Calculated properties

crystal, symmetry, case, theory, result
ZrTaN3, Pnma, "(100) surface, 5.7 Å film", HSE, mean distance to the nearest neighbour 2.055 Å; distance between the film's outermost nuclei 4.589 Å; shortest distance between two atoms 1.928 Å
Ir1 Mg1 Sc1 Zr1(110) surface, F-43m, 14.1 Å film, r²SCAN, mean distance to the nearest neighbour 2.704 Å; distance between the film's outermost nuclei 14.84 Å; shortest distance between two atoms 2.596 Å
Cr2 Rh5, -, "(001) slab, about 10 Å thick ({11-23} on the underlying hexagonal axes), with Ir for the outermost Rh", GGA-PBEsol, mean distance to the nearest neighbour 2.475 Å; height between the outermost atoms 9.195 Å; distance from a replaced site to the nearest atom of the rest of the film 2.373 Å
Ru2 V3(110) surface, P4/mmm, 4.2 Å film, r²SCAN, mean distance to the nearest neighbour 2.443 Å; distance between the film's outermost nuclei 2.087 Å; shortest distance between two atoms 2.432 Å
TiNiAl2, Cmcm, "(001) surface, 6.2 Å film", r²SCAN, mean distance to the nearest neighbour 2.426 Å; distance between the film's outermost nuclei 5.560 Å; shortest distance between two atoms 2.375 Å
Ge1 Ni2 Sr1(11-20) surface, R-3m, 4.1 Å film, r²SCAN, mean distance to the nearest neighbour 2.454 Å; distance between the film's outermost nuclei 2.121 Å; shortest distance between two atoms 2.289 Å
germanium ditelluride(110) surface, I-42d, 8.3 Å film, GGA-PBEsol, mean distance to the nearest neighbour 2.695 Å; distance between the film's outermost nuclei 6.346 Å; shortest distance between two atoms 2.671 Å
Au2 In1 Mg3(110) surface, Pmc21, 4.0 Å film, r²SCAN, mean distance to the nearest neighbour 2.725 Å; distance between the film's outermost nuclei 3.207 Å; shortest distance between two atoms 2.657 Å
Ni2 Sc2 Zn1(010) surface, Immm, 10.2 Å film, r²SCAN, mean distance to the nearest neighbour 2.429 Å; distance between the film's outermost nuclei 9.662 Å; shortest distance between two atoms 2.192 Å
Ir1 Mn1 Ti4(101) surface, P4/mmm, 11.5 Å film, GGA-PBEsol, mean distance to the nearest neighbour 2.496 Å; distance between the film's outermost nuclei 10.53 Å; shortest distance between two atoms 2.282 Å
Al1 Ba1 Cu1 Si2(100) surface, I-4m2, 6.5 Å film, r²SCAN, mean distance to the nearest neighbour 2.655 Å; distance between the film's outermost nuclei 4.837 Å; shortest distance between two atoms 2.439 Å
AgCuAl4, P3m1, "(11-20) surface, 7.1 Å film", r²SCAN, mean distance to the nearest neighbour 2.635 Å; distance between the film's outermost nuclei 5.681 Å; shortest distance between two atoms 2.426 Å